At the r2SCAN+rVV10 shifted to the HSE06 gap level, C12H20O2 (P2_1, No. 4) shows a refractive index at long wavelengths of 1.64, an electronic permittivity of 2.69, a refractive index at 589 nm of 1.66, a birefringence at long wavelengths of 0.045, a birefringence at 589 nm of 0.052 and a Abbe number of 45. According to r2SCAN, Cs3SrAs2O6 (P-3m1, No. 164) has a plasma frequency of 0.87 eV, a rms Fermi velocity of 1.21 ×10⁵ m/s, a resistivity times mean free path of 85.1 ×10⁻¹⁶ Ω m², a lowest plasma frequency of 0.74 eV, a highest plasma frequency of 1.07 eV and a resistivity times mean free path along best axis of 59.4 ×10⁻¹⁶ Ω m². At the r2SCAN level, Zn2PaPuO8 (Cmmm) shows an electron mass (along c) of 4.2 m_e, an electron mass (along a) of 4.3 m_e and an electron mass (along b) of 17 m_e. According to r2SCAN, TaMnFeAl (F-43m, No. 216) has a formation energy of -0.19 eV per atom.